| Formula | Symmetry | System | Method | Change in total cell magnetisation on addition of one phosphorus atom [Bohr magnetons] |
|---|---|---|---|---|
| tetragonal Fe5SiB2 | I4/mcm, no. 140 | P interstitial | r2SCAN | -2.44 |